Formula & Symmetry & Theory & Nearest neighbours (Nb–O) [Å] & Nearest neighbours (Nb–Cl) [Å] & Nearest neighbours (Fr–Cl) [Å] \\
\hline
Fr2NbOCl5 & I4mm & r²SCAN+rVV10 & 1.72 & 2.42 & 3.55 \\